Calculated properties

| formula | space group | case | method | remark | result |
|---|---|---|---|---|---|
| Ta3NaO8 | Ibam | point defect O_i | DFT-HSE06 | - | transition level ε(+3/+2) measured from the VBM 0.25 eV; transition level ε(+3/+2) measured down from the CBM 3.98 eV; transition level ε(+2/0) measured from the VBM 1.03 eV; transition level ε(+2/0) measured down from the CBM 3.20 eV; transition level ε(0/−2) measured from the VBM 3.01 eV; transition level ε(0/−2) measured down from the CBM 1.22 eV |
| Pt3Ge | C2/m | (001) surface, ending in half a plane of Pt over Ge | DFT-r2SCAN | - | E_vac − E_F 4.9 eV |
| SiAsTe3 | R-3 | self-trapped hole | r2SCAN+rVV10 | no self-trapped carrier was found | energy gain of the trapped state over the delocalized state 0.00 eV |
| Ba3Al4O9 | P-1 | K on Ba's site, site 2i at 0.3 0.22 0.46 | r2SCAN with HSE06 band edges | further charges may be stable | zero-phonon line (ZPL) for electron capture at q = 0 3.76 eV; reorganization energy for electron capture by the q = 0 defect 1.14 eV; mean phonon energy E_ph for capture of an electron by the 0 charge state 57 meV; lower bound on the Huang–Rhys factor S for electron capture in charge state 0 20.2; classical electron capture barrier ΔE_b (initial charge 0) 1.50 eV; luminescence band maximum for radiative capture of an electron by the defect with charge 0 2.62 eV |
| baddeleyite-type NbON | P2_1/c | point defect Ti_Nb | r2SCAN with HSE06 band edges | - | number of unpaired electrons in the 0 charge state 1; number of unpaired electrons in the -1 charge state 0.00 |
| Zn3Ca5 | I4/mcm | (110) facet, top layer half a plane of Ca2Zn2, then 2 Ca | DFT-r2SCAN | - | surface energy γ 0.7 J/m^2 |
| AuLaBaTeSe2 | Cmcm | point defect F_Te | r2SCAN+rVV10 with HSE06 band edges | - | transition level ε(+1/−1) measured from the VBM 0.77 eV; transition level ε(+1/−1) measured down from the CBM 0.99 eV |
| 2H-MoS2 | - | (Nb_Mo + Cl_S) complex | DFT-HSE06 | shallow levels aren't counted | highest charge state in which the defect is stable 0 e; most negative thermodynamically stable charge state -1 e |
| Ba2CaO2F2 | I4/mmm | (103) surface, ending in half a plane of O over F | DFT-r2SCAN | - | shift of the outer O atoms toward the vacuum, relative to the slab midplane -0.25 Å |
| monoclinic HfO2 | P2_1/c | (Ti_Hf + Sr_Hf) complex | DFT-r2SCAN | the host may rearrange around Sr_Hf–Ti_Hf(0); the host may rearrange around Sr_Hf(0) | binding energy (positive means attraction) for Sr_Hf× + Ti_Hf× → (Sr_Hf–Ti_Hf)× 0.77 eV |
| In3Ir | P4_2/mnm | (001) facet, top layer In, then IrIn | DFT-r2SCAN | - | mean of the two principal surface stresses (tension positive) 0.4 N/m |
| BaZn2O3 | Immm | N on O's site, site 4j at 0.5 0 0.21 | r2SCAN with HSE06 band edges | further charges may be stable | transition level ε(+3/+1) measured from the VBM 0.65 eV; transition level ε(+3/+1) measured down from the CBM 2.50 eV; transition level ε(+1/0) measured from the VBM 0.82 eV; transition level ε(+1/0) measured down from the CBM 2.33 eV; transition level ε(0/−1) measured from the VBM 1.34 eV; transition level ε(0/−1) measured down from the CBM 1.81 eV |